Simulation summary

## gaseous InF2, name: indium difluoride
binary-encounter-Bethe (BEB) theory on G0W0 levels//ωB97X-D3(BJ) results
remark: not checked against measurements
electron-impact ionization rate coefficient (Maxwellian electrons, kT = 2 eV): 7.5e-17 m³/s
electron-impact ionization rate coefficient (Maxwellian electrons, kT = 3 eV): 7.4e-16 m³/s
electron-impact ionization rate coefficient (Maxwellian electrons, kT = 5 eV): 5.7e-15 m³/s
electron-impact ionization rate coefficient (Maxwellian electrons, kT = 10 eV): 3.4e-14 m³/s